DFT results

Crystal	Case	Functional	Remark	Ir 4f7/2 core-level binding energy (CLBE, Fermi-level reference, aligned to one measured peak) [eV]	Iridium 4f7/2 core-electron binding energy shift (ΔCEBE) from the same level in the substrate [eV]
Ir(111), with a quarter layer of O in fcc hollows (2×2)	surface Ir atom (bonded to 9 Ir, and to N of the adsorbate; 1.1 Å below the adsorbate-free surface's top heavy atom) beside reacted SiH3(NEt2) (split into C4H11NSi (on Ir and O), OH (with O from the slab, with no bond to the surface) and H (on Ir)), coverage 0.98 per nm²	RPBE ΔSCF on r2SCAN+rVV10 geometries	its lab check passed, but had no case like this; other products may be lower	60.69	-0.11